First-principles data

AgMgGaSe3 (Cm) by HSE06 => heat of formation -0.83 eV per atom
Ho8CoCu8Pb7 (Fmm2) by PBEsol => heat of formation -0.33 eV per atom